Calculated properties

Formula  Method  Result
trigonal PtS2 (0001) on top of rock-salt MgO (100)  r2SCAN+rVV10 with HSE06 band edges  valence offset (film less substrate) 0.579 eV; conduction offset (film less substrate) -4.91 eV
β-In0.25Ga1.75O3/β-Al1.5In0.5O3 heterojunction grown on β-In0.25Ga1.75O3(010)  a dielectric-dependent hybrid + SOC  electron barrier from the first layer into the second 1.05 eV; calculated first layer's gap 4.75 eV; calculated second layer's gap 5.97 eV
cubic CrN (100) on top of orthorhombic BaSiO3 (001)  r2SCAN+rVV10 with HSE06 band edges  valence offset (film less substrate) 3.18 eV; conduction offset (film less substrate) -1.66 eV
Pnnm PtO2(010) on Fm-3m KF(100)  r2SCAN+rVV10 with HSE06 band edges  valence offset (film less substrate) 0.0603 eV; conduction offset (film less substrate) -6.23 eV